{"compound": "m-Hf₀.₅Zr₀.₅O₂ (1̄11) slab in vacuum (P21/c, 5 cation layers)", "system": "layer-by-layer Hf/Zr alternation, 4 O-to-NH substitution(s) per surface in a 44 Å² cell", "method": "one-shot HSE06 on r2SCAN+rVV10 orbitals and geometries", "remark": "not checked against measurements; sensitive to the arrangement of H; the k-mesh can miss a band edge", "average bulk-based EA of the two surfaces [eV]": 0.26}